DFT results

When a (11-20) slab of rhombohedral AlCu4Ag2 [R3m] (4.1 Å thick) is calculated with PBEsol, the γ_surf is 1.4 J m⁻².